First-principles data

## polar o-HfO2 with 6.25% of the cations replaced by In and 1.56% of the O sites left vacant as compensation, film orientation (001), 0% biaxial strain, Hf30In2O63 simulation cell, one quasi-random structure
HSE06 on r²SCAN+rVV10 geometries results
remark: not checked against measurements
calculated band-gap energy (counting any defect levels): 5.1 eV

## Al-doped rutile TiO2 with 2 Al replacing Ti and 1 O vacancy per 16 formula units, lowest-energy configuration found, (101) film coherently strained to RuO2, space group P1
DD-PBE0 on r²SCAN+rVV10 geometries results
remark: not checked against measurements; the rutile cell can't hold a distortion that may lower it; for one orientation of the dopants
calculated band-gap energy: 3.3 eV

## amorphous Ga2O3, O atom (bonded to 4 Ga; 3.49 Å from the defect) at interstitial H (charge -1; as a hydroxyl; nearest metals Ga at 2.0 Å, Ga at 2.5 Å, Ga at 2.5 Å, Ga at 3.1 Å and Ga at 3.7 Å)
r2SCAN meta-GGA results
remark: not checked against measurements; a learned potential made the glass; metals trap two of the electrons, and in HSE06 such forms are almost never as stable as charge +1; without the cell's charged background, about 0.2 eV higher per unit of positive charge; with the core hole its sign may differ
initial-state O 1s core-level binding energy shift relative to the O average in the defect-free film: -0.25 eV
defect-induced initial-state shift in the O 1s binding energy of the same atom: -0.45 eV

## H_i near the interfaces of the Hf0.5Zr0.5O2/SiO2/Si(001) stack, 0.3 Å into the amorphous SiO2 from interface 4, the lower (001) face of Si against SiO2, bonded to 1 O at charge +1, bonded to 1 Si at charge -1
TASK results
remark: one site in one model; a metastable level in HSE06; the same calculation in HSE06 missed its lab check
(+1/0) charge transition level above the Si VBM: 0.72 eV

## the gas-phase reaction SnH2(CO) → SnH2 + CO
ωB97M-V//PBE0-D3(BJ) results
remark: not checked against measurements
bond dissociation enthalpy, ΔH_298: 38.5 kJ mol⁻¹
reaction Gibbs free energy at 298 K and 1 bar: 2 kJ mol⁻¹
reaction Gibbs free energy at 500 K and 1 bar: -22 kJ mol⁻¹
reaction Gibbs free energy at 700 K and 1 bar: -46 kJ mol⁻¹

## TiSi2 (Fddd), free-standing 1.07 nm thick (001) film, with a the shortest axis and c the longest, 5 atomic layers, with 5.1 H atoms/nm² adsorbed in an ordered layer on the top face, 300 K, current along [1-10]
RPBE on rescaled r²SCAN geometries results
remark: not checked against measurements
width-normalised Sharvin conductance G_Sh/W: 4.63 G₀/nm
area-normalized ballistic conductance: 0.333 ×10¹⁵ S/m²
area-normalized ballistic conductance relative to bulk: 0.543
ratio of electrical conductivity to that of the bulk for a common constant relaxation time: 0.287

## the reaction Ru(C6H6)(chd)* → Ru(C6H6)* + chd* on Ru(0001) precovered with 7.5 O per nm², 1.59 nm² cell, chd: 1,3-cyclohexadiene
optB88-vdW//rev-vdW-DF2 results
remark: the same calculation in rev-vdW-DF2 missed its lab check on clean surfaces' barriers
E_TS − E_IS, with the adsorbed reactant as initial state: 3.39 eV
transition-state energy relative to the gas-phase reactant: 2.00 eV

## amorphous In-Ga-Zn-O (In:Ga:Zn = 2:1:1), 18 Ga atoms, pristine, quenched model 7
r2SCAN meta-GGA results
remark: not checked against measurements; a learned potential made the glass
mean initial-state 1s binding energy of the 15 Ga atoms bound to 4 O minus that of all Ga atoms: 0.03 eV
mean initial-state 1s binding energy of the 3 Ga atoms bound to 5 O minus that of all Ga atoms: -0.14 eV

## gaseous Pt(SiCl2CH3)(MeCp)(CH3)2
ωB97X-D3(BJ) results
electric dipole magnitude: 3.18 D

## aqueous hydrolysis of the silicon model compound SiH(SiH3)2-SiH3 at the Si-Si bond, 3 additional explicit water molecules, pure water, direct pathway without an adduct
ωB97M-V/SMD//B3LYP-D4 results
remark: this method missed its lab check
ΔG_RC relative to isolated reactants (T = 25 °C): 21.8 kJ mol⁻¹
Gibbs free energy of TS1 (Si–O formation, Si–Si cleavage and H transfer) relative to the separated reactants at 25 °C: 141.2 kJ mol⁻¹
relative Gibbs energy ΔG of the intermediate (bond cleaved, incoming group bound to the central atom, 25 °C, separated reactants as zero): 131.1 kJ mol⁻¹
relative Gibbs energy of the post-reaction complex (25 °C, separated reactants as zero): -32.4 kJ mol⁻¹

## short-circuited SrRuO3/PbTiO3/SrRuO3 (001) capacitor with a tetragonal P4mm film and SrO-terminated electrodes, 9 cation planes thick, ending in TiO2, cubic perovskite SrRuO3 strained to fit the film, abrupt single-domain model, polarity named as it started
HSE06 band edges on the r²SCAN+rVV10 line-up results
remark: this method missed its lab check; the film is so thin that its interfaces distort its middle; the film lost most of its polarization as it relaxed; sensitive to spin
electron Schottky barrier height with polarization pointing away from the interface: 1.24 eV
conduction-band offset from the electrode Fermi level (P toward the interface): 1.21 eV
depth of the valence-band maximum below the electrode Fermi level (P away from the interface): 1.48 eV
depth of the valence-band maximum below the electrode Fermi level (P toward the interface): 1.51 eV

## H_i defect in amorphous In-Ga-Zn oxide, cation ratio In:Ga:Zn = 1:3:6, 2-Zn environment, 13-site mean
HSE06 hybrid DFT results
remark: a learned potential made the glass; not checked against measurements; in r2SCAN it would probably ionise first at some sites
lowest elementary-step migration energy of metal-bound H to another metal, charge -1: 0.75 eV

## an O vacancy near the interface of amorphous Al2O3 on amorphous SiO2, 3.1 Å into the amorphous SiO2 from interface 1, at a site bonded to 2 Si
HSE06 hybrid DFT results
remark: one site in one model; includes a wider rearrangement of the stack; this method missed its lab check
(+2/0) charge transition level above the VBM of amorphous Al2O3: 1.94 eV
trap depth below the conduction band of amorphous Al2O3, +2/0 transition: 3.49 eV
(+2/0) charge transition level above the VBM of amorphous SiO2: 2.46 eV
trap depth below the conduction band of amorphous SiO2, +2/0 transition: 5.01 eV

## amorphous Si3N4 with 4.3 NH2 and 4.3 NH per nm², reaction N-H* + SiMe3(NHSiMe3) → N-SiMe3* + SiMe3(NH2) (SiMe3(NHSiMe3) = hexamethyldisilazane), 1.16 nm² cell, gas at 10 Pa
transition-state theory on ωB97M-V//r²SCAN+rVV10 results
remark: r2SCAN+rVV10 missed its lab check on sticking probabilities; its edge-sharing tetrahedra may be unusually reactive; one patch of a glass that a learned potential made; the slab has a lower form
log10 of the net rate per site in s⁻¹ at 150 °C, for this reaction in the absence of competing ones: -13.5
log10 of the net rate per site in s⁻¹ at 250 °C, for this reaction in the absence of competing ones: -11.3
log10 of the net rate per site in s⁻¹ at 350 °C, for this reaction in the absence of competing ones: -9.8
log10 of the net rate per site in s⁻¹ at 450 °C, for this reaction in the absence of competing ones: -8.7

## F⁻ + WF⁺ ion-pair channel of gas-phase WF2 under electron impact
r²SCAN-D4//ωB97X-D3(BJ) results
remark: not checked against measurements; a ground state's spin is unsure
thermodynamic threshold energy at 0 K: 10.83 eV

## niobium (#229), Co_{i} center
optB86b-vdW on r²SCAN geometries results
remark: not checked against measurements
solution energy of Co relative to bulk Co: 2.03 eV

## the gas-phase reaction RhCp(CO)2 + NH3 → Rh(NH2)(CO)2 + CpH
CCSD(T)//PBE0-D3(BJ) results
remark: not checked against measurements
reaction enthalpy at 298 K: 189.2 kJ mol⁻¹

## amorphous SiO2 surface with 4.1 OH groups per nm², band of the bend of OH bonded to Hf and Si (one mode per cell) at the reacting site before the step O-H* + O-HfCl3* → (O)2HfCl2* + HCl (earlier: HfCl4 binds at O-H and loses Cl as HCl), 1.5 nm² surface cell
DFT (PBEsol) results
remark: not checked against measurements; one small patch, and a learned potential made the glass; rough, from few k-points
IR intensity per cell summed over both in-plane directions: 92 km/mol

## ferroelectric orthorhombic hafnium oxide, Pd_{Hf} center
DD-RSH-CAM results
nearest-neighbour distance d_NN of Pd (neighbour: O), charge +2: 1.90 Å
off-center displacement of Pd (charge state +2): 0.51 Å
nearest-neighbour distance d_NN of Pd (neighbour: O), charge +1: 1.93 Å
off-center displacement of Pd (charge state +1): 0.39 Å
nearest-neighbour distance d_NN of Pd (neighbour: O), charge 0: 1.94 Å
off-center displacement of Pd (charge state 0): 0.33 Å

## SiO2/Si(110) structure after nitridation, O atom (bonded to 2 Si at 1.59 to 1.60 Å with an angle of 147°; 5.8 Å into the amorphous SiO2 from the interface) in a stack
r²SCAN ΔSCF on HSE06 geometries results
remark: atoms' shifts narrowly missed their lab check; one small model of the interface
core-level shift (CLS) of O 1s from its mean binding energy at interior sites of the amorphous SiO2: -0.09 eV

## gas-phase reaction [AlCl2(OAc)]2 → 2 AlCl2(OAc)
r²SCAN-D4//PBE0-D3(BJ) results
remark: not checked against measurements
enthalpy of dissociation at 298 K: 150.5 kJ mol⁻¹

## amorphous In-Ga-Zn-O (In:Ga:Zn = 1:1:4), O atom (neighbours Zn at 1.93 Å (which has 4 O), Zn at 1.95 Å (4 O), Zn at 2.02 Å (4 O), Zn at 2.07 Å (4 O)), defect-free melt-quenched model 2, after rearrangement to a lower-energy configuration, 1 eV broadening, energies calibrated against the measured peak of ZnO
r²SCAN with a full core hole results
remark: such values missed their lab check; a learned potential made the glass
O K-edge absorption onset at a cross section of 0.25 Mb: 532.34 eV
center of mass of the O K-edge XAS spectrum between 528 and 548 eV: 538.70 eV
O K-edge XAS peak position (1st of 3 peaks): 533.9 eV
O K-edge XAS peak position (peak 2 of 3): 536.4 eV
energy of the 3rd of 3 peaks in the O K-edge XAS spectrum: 542.1 eV

## Y-doped wurtzite GaN with Y on 8.33% of cation sites, film orientation (0001), +3% biaxial strain, Ga44Y4N48 simulation cell, one quasi-random structure
DFT (PBEsol) results
remark: not checked against measurements
longitudinal sound velocity v_33^D: 7.11 km s⁻¹

## Al(C2H5)2I(ads) → Al(C2H5)I(ads) + C2H5(ads) on Al3Ta(110) with Al termination
harmonic transition-state theory on RPBE//rev-vdW-DF2 results
remark: no saddle was found on the path
200 °C forward rate constant, log10(k/s⁻¹): 12.3
300 °C forward rate constant, log10(k/s⁻¹): 12.5
400 °C forward rate constant, log10(k/s⁻¹): 12.7
log10 k_b (s⁻¹ per site, unit coverages) at 300 °C: 11.5
base-10 logarithm of the reactive sticking coefficient at 300 °C: -1.3

## AlMe3 adsorbed on bare α-MoO3(010), undissociated, 0.77 molecules/nm²
rev-vdW-DF2//r²SCAN+rVV10 results
remark: not checked against measurements; the gap nearly closes, so it's sensitive to the cell and method; at best metastable, as a reacted form is lower in r2SCAN+rVV10
adsorption energy referenced to ½ (AlMe3)2: -0.35 eV

## CH2CHCCH adsorbed on Mo(111)
rev-vdW-DF2 results
remark: this method missed its lab check on binding energies
Gibbs adsorption energy within the harmonic approximation at 200 °C and 10 Pa: -2.71 eV
Gibbs adsorption energy within the harmonic approximation at 300 °C and 10 Pa: -2.41 eV
Gibbs adsorption energy within the harmonic approximation at 400 °C and 10 Pa: -2.11 eV

## Co (P63/mmc), cleavage through a sheet of Ru on Co sites in the (0001) plane, 4.78 Ru per nm² or 1 per 4 primitive cells of the plane, neutral cell, cut between atomic planes 1.98 Å apart
DFT (PBEsol) results
rigid decohesion energy at an opening of 2.2 Å: 4.756 J/m2
rigid separation energy in the large-separation limit: 5.114 J/m2

## gas-phase reaction SiF3(OtBu) → SiF3(OH) + Me2C=CH2
ωB97M-V//PBE0-D3(BJ) results
remark: not checked against measurements
reaction enthalpy at 298 K: 67.3 kJ mol⁻¹
reaction Gibbs free energy at 298 K and 1 bar: 13 kJ mol⁻¹
reaction Gibbs free energy at 500 K and 1 bar: -25 kJ mol⁻¹
reaction Gibbs free energy at 700 K and 1 bar: -64 kJ mol⁻¹

## gas-phase dissociative ionization e⁻ + AsH(NMe2) → As(NMe2)⁺ + H + 2 e⁻
PBE0-D3(BJ)//ωB97X-D3(BJ) results
remark: not checked against measurements
thermodynamic threshold energy at 0 K: 9.74 eV

## wurtzite-structured GaN(0001) thin film with nitrogen-terminated MoN(0001) top and bottom electrodes shorted together, 8 cation layers thick, NiAs-type MoN strained to match the film, abrupt interfaces, single domain
PBEsol on r²SCAN+rVV10 geometries results
remark: the same calculation in HSE06 missed its lab check; an electrode reconstructed; carriers spilled into the film in r2SCAN+rVV10, so barriers and fields reflect a pinned band edge, not the interface; in GaN, electron barriers came out too high and hole barriers too low
electron Schottky barrier height with polarization pointing away from the interface: -0.86 eV
conduction-band offset from the electrode Fermi level (P toward the interface): 1.31 eV
depth of the valence-band maximum below the electrode Fermi level (P away from the interface): 2.71 eV
depth of the valence-band maximum below the electrode Fermi level (P toward the interface): 0.54 eV

## low-density amorphous InGaZnO4 (4.75 g/cm³), O atom (bonded to 3 Ga at 1.87 to 1.96 Å), pristine, quenched model 7
LAK on r²SCAN geometries results
remark: such values missed their lab check; a learned potential made the glass
oxygen-17 quadrupolar coupling C_Q: 4.87 MHz

## Cl2 adsorbed on silicon (100)-(2×1) terminated with one H per dimer atom, undissociated, 0.85 molecules/nm²
r²SCAN+rVV10 results
remark: at best metastable, as a reacted form is lower in r2SCAN+rVV10
surface distortion energy: 0.01 eV
adsorbate strain energy (distortion/interaction analysis): 0.02 eV
adsorbate-slab interaction energy, excluding deformation energies: -0.29 eV
non-local van der Waals contribution to the adsorption energy: -0.15 eV
ΔZPE of adsorption: 0.01 eV
highest harmonic vibrational frequency of the adsorbate: 451 cm⁻¹